ZrPI, two-dimensional structure, isotropic in-plane strain of +3% | LDA (remark: doubtful) | ionisation energy 6.71 eV
BiSbSeTe2, two-dimensional structure, uniaxial ε = +1.5% along the shortest lattice translation | GGA-PBEsol | ionisation energy 5.21 eV
GeSb2STe3, two-dimensional structure | GGA-PBEsol (remark: doubtful) | ionisation energy 4.45 eV
WMoS4, sheet, +1.5% biaxial strain in its plane | HSE | ionisation energy 6.20 eV
CaCl2 (calcium chloride), two-dimensional structure, uniaxial strain of +3% in the sheet plane, transverse to the shortest primitive vector, no Poisson relaxation | HSE06@PBE | ionisation energy 9.10 eV
HfS2 (hafnium disulfide), two-dimensional structure, isotropic in-plane strain of +0.75% | GGA-PBE | ionisation energy 6.45 eV
GeBi2S4, sheet | HSE (remark: doubtful) | ionisation energy 6.40 eV
BiSb3Te6, two-dimensional structure | PW91 | ionisation energy 5.07 eV
As2Te2Se, two-dimensional structure | HSE | ionisation energy 5.28 eV
WSeTe, two-dimensional structure | r²SCAN (remark: doubtful) | ionisation energy 4.75 eV
W2S3Se, two-dimensional structure | GGA-PBE (remark: doubtful) | ionisation energy 5.29 eV
HfZrS2Se2, sheet | r²SCAN | ionisation energy 6.14 eV